First-principles data

According to transition-state theory on HSE06-D3(BJ)//r2SCAN+rVV10, triisobutylaluminium adsorbed on a full inhibitor layer of (dimethylamino)trimethylsilane (bound by SiMe3(NMe2) + H* → SiC3H9* + C2H7N; 2.8 per nm²), less one molecule per cell, on a-SiO2 slab with 4.1 surface OH per nm² (1.45 nm² surface unit cell, gas-phase pressure of 10 Pa) (remark: not checked against measurements; one patch of a glass that a learned potential made; the slab has a lower form; with estimated vibrations) has a log10 θeq of the intact molecule at 250 °C, neglecting reactions of -6.5.
According to transition-state theory on rev-vdW-DF2//r2SCAN+rVV10, tricarbonyl(trimethylenemethane)ruthenium adsorbed on a full inhibitor layer of pentanenitrile (bound by BuCN → C5H8N* + ½ H2; 2.8 per nm²), less one molecule per cell, on pristine TiN(100) (1.78 nm² surface unit cell, gas-phase pressure of 10 Pa) (remark: not checked against measurements; with estimated vibrations) has a log10 θeq of the intact molecule at 250 °C, neglecting reactions of -6.6.
According to transition-state theory on rev-vdW-DF2//r2SCAN+rVV10, tetrakis(dimethylamido)hafnium adsorbed on a full inhibitor layer of dichlorodimethylsilane (bound by SiMe2Cl2 + H* → SiC2H6Cl* + HCl; 3.3 per nm²), less one molecule per cell, on amorphous HfO2 with 6.7 OH per nm² (1.19 nm² cell, gas at 10 Pa) (remark: not checked against measurements; one patch of a glass that a learned potential made; with estimated vibrations) has a log10 θeq of the intact molecule at 250 °C, neglecting reactions of -10.3.
According to transition-state theory on r2SCAN+rVV10, tricarbonyl(trimethylenemethane)ruthenium adsorbed on a full inhibitor layer of butanoic acid (bound by nPrCOOH → C4H7O2* + ½ H2; 6.1 per nm²) on bare copper(111) (1.48 nm² surface unit cell, gas-phase pressure of 10 Pa) (remark: not checked against measurements; with estimated vibrations) has a log10 θeq of the intact molecule at 250 °C, neglecting reactions of -10.6.
According to transition-state theory on rev-vdW-DF2//r2SCAN+rVV10, H2 adsorbed on a full inhibitor layer of aniline (bound by aniline → C6H6N* + ½ H2; 2.7 per nm²) on bare tungsten(110) (1.48 nm² surface unit cell, gas-phase pressure of 10 Pa) (remark: r2SCAN+rVV10 missed its lab check on layers' densities and losses) has a log10 θeq of the intact molecule at 250 °C, neglecting reactions of -7.5.